BaTi2O5 (barium dititanate) (space group C2/m), +2.25% [100]/[010] shear strain; r²SCAN; E_strained − E_unstrained 0.483 meV/atom; shear stress 1.879 GPa
rock-salt rubidium fluoride, -1% strain applied along the [001] axis; vdW-DF-C09; E_strained − E_unstrained 0.493 meV/atom; tension-positive uniaxial stress -0.766 GPa
In3Ga3P2As4 (space group P3m1), biaxially strained by +2.4% in the (11-20) plane; GGA-PBEsol; E_strained − E_unstrained 10.52 meV/atom; avg. in-plane stress (+ = tension) 2.955 GPa
WRu2Pt (space group Amm2), -3% biaxial strain in the (001) plane; PET-OMat-S (machine-learned potential); E_strained − E_unstrained 41.17 meV/atom; avg. in-plane stress (+ = tension) -15.53 GPa
tetradymite-type Bi2Te2Se (space group R-3m), +1.5% uniaxial strain along [1-100], other dimensions held; MACE-MPA-0+D3(BJ) (machine-learned potential); E_strained − E_unstrained 1.562 meV/atom; tension-positive uniaxial stress 1.018 GPa
Zn4AlGaO7 (space group P63/mmc), -1.5% biaxial strain in the (0001) plane; GGA-PBEsol; E_strained − E_unstrained 5.208 meV/atom; avg. in-plane stress (+ = tension) -4.906 GPa
vacancy-ordered double perovskite Rb2SeBr6, +2.4% strain applied along the [111] axis; GGA-PBEsol; E_strained − E_unstrained 1.114 meV/atom; tension-positive uniaxial stress 0.484 GPa
HgZn4S2Te3 (space group R3m), biaxially strained by +0.5% in the (0001) plane; PET-OMAD-S (machine-learned potential); E_strained − E_unstrained 0.337 meV/atom; avg. in-plane stress (+ = tension) 0.439 GPa
CuInSn2O6 (space group R3), +2% strain applied along the [11-20] axis; MACE-MPA-0 (machine-learned potential); E_strained − E_unstrained 2.604 meV/atom; tension-positive uniaxial stress 3.300 GPa
N-Nb2O5 (space group C2/m), -3.6% biaxial strain in the (001) plane, other dimensions held; PET-MAD-S 1.6 (machine-learned potential); E_strained − E_unstrained 41.45 meV/atom; avg. in-plane stress (+ = tension) -13.55 GPa
RhAgCu5Al (space group Pmm2), +1.12% shear strain between [010] and [001]; SevenNet-l3i5 (machine-learned potential); E_strained − E_unstrained 0.221 meV/atom; shear stress 0.473 GPa
Li4Ba2SrCaP4 (space group C2/m), +0.75% strain applied along the [100] axis; PET-OMat-S (machine-learned potential); E_strained − E_unstrained 0.205 meV/atom; tension-positive uniaxial stress 0.386 GPa
K4Na2SbBi (space group P-6m2), -3.6% strain applied along the [1-100] axis; r²SCAN; E_strained − E_unstrained 5.039 meV/atom; tension-positive uniaxial stress -1.182 GPa
Ti2InAl (space group P4/mmm), biaxially strained by +1.6% in the (100) plane; MACE-MPA-0 (machine-learned potential); E_strained − E_unstrained 5.987 meV/atom; avg. in-plane stress (+ = tension) 3.335 GPa
Sr3Zn2Sn2 (space group Immm), biaxially strained by -1.5% in the (001) plane; SevenNet-0 (machine-learned potential); E_strained − E_unstrained 2.147 meV/atom; avg. in-plane stress (+ = tension) -0.708 GPa
LaSn (space group Cmcm), +3% [100]/[010] shear strain; SevenNet-0 (machine-learned potential); E_strained − E_unstrained 0.855 meV/atom; shear stress 0.284 GPa